Simulation summary

Formula & Space group & Case & Theory & Remark & Result \\
\hline
hexagonal lanthana & - & Al replacing La neighboring Ge replacing La (AlLa–GeLa), charge -1, atom: Al with 4 O at 1.77 to 1.83 Å, part of the defect & DFT (r2SCAN) & - & Al Bader charge q (ground state) 2.47 e \\
bare (111)-oriented copper surface & - & C atom (in a molecule with no bond to the surface; bonded to H, N and C; one of 2 alike) of intact adsorbed pyrrole, coverage 1.14 × 10¹⁴ cm⁻² & r2SCAN ΔSCF on r2SCAN+rVV10 geometries & not checked against measurements; a charge-transfer final state, so the main line may lie higher & core-level C 1s binding-energy shift (relative to C bonded to H, N and C in gaseous pyrrole, after adding the adsorbate-free surface's work function) -0.55 eV; final-state (screening) part of the C 1s shift (relative to C bonded to H, N and C in gaseous pyrrole, after adding the adsorbate-free surface's work function) -2.63 eV \\
alpha-quartz silica & P3₂21, No. 154 & Sn replacing Si neighboring Li at an interstitial site (Sn_Si–Liᵢ), charge 0, spin 1/2, about C1 symmetry, nucleus: Sn with 4 O at 1.96 to 2.11 Å, part of the defect and with the most spin & hybrid DFT (HSE06) & - & local spin population from Voronoi analysis 0.469 electrons; Ns↑ − Ns↓ in the atom's PAW sphere 0.318 electrons; net p-electron spin within the atom's projector augmented-wave sphere 0.090 electrons; atomic d spin population ρd (PAW sphere) 0.015 electrons; f-orbital spin population in the atom's PAW sphere 0.017 electrons \\
first transition state in the aqueous cleavage of the Hf-O bond of Hf(OH)3-OHf(OH)3 (a cluster model of HfO2) by NH2OH (by its O) & - & 3 further explicit waters, etchant at 1 mol/L, a path on which the metal first binds the new group; at this point: Hf-O forms & ωB97M-V/SMD//B3LYP-D4 & - & Wiberg bond index of the Hf–O bond to the leaving group 0.50; q_IAO(central Hf) 1.79 e; IAO partial charge of the leaving oxygen atom -0.82 e; forming-bond Hf–O Wiberg index 0.06 \\
amorphous indium-gallium oxide (1:1 In:Ga) & - & O atom (bonded to 2 In and 1 Ga; 3.83 Å from the defect) at an O vacancy holding one H (charge +1; as H on metal; the missing O was bonded to 1 In and 2 Ga; nearest metals Ga at 1.9 Å, In at 2.3 Å, Ga at 2.8 Å, In at 3.5 Å and In at 3.6 Å) & HSE06 on r2SCAN geometries & such values missed their lab check; a learned potential made the glass & oxygen-17 quadrupolar coupling C_Q 5.20 MHz \\
cubic tantalum carbide & Fm3̄m, No. 225 & interstitial I diffusion, at the rate-limiting saddle point for three-dimensional migration, I adjacent to 4 C and 4 Ta, while at equilibrium I replaces one C and pushes it off its site & DFT (r2SCAN) & - & d_min(I-C) 2.05 Å; d_min(I-Ta) 2.43 Å; distance from I to the nearest ideal C lattice site 1.52 Å; I hop length 2.70 Å \\
Si3N4 on the polar faces of GaN & - & N atom (bonded to 3 Si at 1.66 to 1.85 Å; 1.7 Å from the defect's centre; 3.6 Å into the amorphous Si3N4 from the interface at the N face (000-1) of GaN) at a Si dangling bond (backed by three N) (charge +1; 4.9 Å into the amorphous Si3N4 from the interface at the N face (000-1) of GaN) in a stack & r2SCAN ΔSCF on HSE06 geometries & atoms' shifts narrowly missed their lab check; one small model of the interface; includes this model's interface dipole & N 1s core-level shift relative to the mean binding energy inside defect-free GaN 1.18 eV \\
m-hafnia & - & Mg replacing Hf neighboring Si replacing Hf (MgHf–SiHf), charge-state-specific ground-state geometry & hybrid DFT (HSE06) & not checked against measurements & hydrostatic strain-induced shift in formation energy for charge state q = -2 at ΔV/V = -1.5%, with EF at the valence band maximum 29 meV; hydrostatic strain-induced shift in formation energy for charge state q = -2 at ΔV/V = +1.5%, with EF at the valence band maximum -7 meV; E_form(ε_biax = -2%) − E_form(ε_biax = 0), (001) plane, q = -2, EF = EV -320 meV; E_form(ε_biax = +2%) − E_form(ε_biax = 0), (001) plane, q = -2, EF = EV 157 meV; formation energy change ΔE_form at the VBM for defect charge -2 (uniaxial stress ∥ [100], -1% strain) 11 meV; formation energy change ΔE_form at the VBM for defect charge -2 (uniaxial stress ∥ [100], +1% strain) -9 meV \\
bare Ta(110) & - & ordered monolayer of the thiol C18H38S (R-SH → RS* + ½ H2, R = octadecyl), 3.72 molecules per nm², 2 per cell & BEEF-vdW on rev-vdW-DF2 geometries & not checked against measurements & grafting energy per molecule from the vapour onto the ungrafted surface (favourable when negative) -3.71 eV; work function Φ of the uncoated substrate 5.01 eV \\
initially bare rutile GeO2(110), after adsorbing 1.9 HCl per nm² & - & 1.07 nm² cell & r2SCAN+rVV10 & sensitive to the slab's thickness & vacuum-referenced VBM of the slab's upper half -8.16 eV; lowest unoccupied state in the upper half of the slab, referenced to the vacuum level -5.14 eV \\
a-InGaZnO (In:Ga:Zn = 2:3:1) & - & Zn atom (bonded to 4 O at 1.88 to 2.31 Å), no defects, quench #5 & DFT (r2SCAN) & such values missed their lab check; a learned potential made the glass & ⁶⁷Zn NMR quadrupolar coupling parameter C_Q 37.4 MHz; asymmetry parameter η of the electric field gradient tensor 0.61 \\
adsorbed CH₃N(CH₂)CH₂ → adsorbed CH₂N(CH₂)CH₂ + adsorbed H on η2-CuAl(001) with Al/Cu termination, lattice axes labelled so that b < c < a & - & - & rev-vdW-DF2 & - & C-H separation at the saddle point for the dissociating bond 1.75 Å; ν‡ (magnitude of the imaginary frequency, fixed slab) 466 cm-1; net charge on the adsorbate at the saddle point (Bader partitioning) -1.44 e; ZPE correction to Ea,fwd -0.16 eV \\